DFT-HSE06 run on RbNa₂TaSe₄ (rubidium sodium tantalum selenide) (space group I4̄2m) finished: calculated minimum direct band gap = 2.88 eV, calculated E_gap with SO coupling = 2.80 eV, calculated lowest direct bandgap including spin-orbit interaction = 2.80 eV
r2SCAN+rVV10 run on KCeCdSe₃ (potassium cerium cadmium selenide) (space group Cmcm) finished: calculated minimum direct band gap = 1.08 eV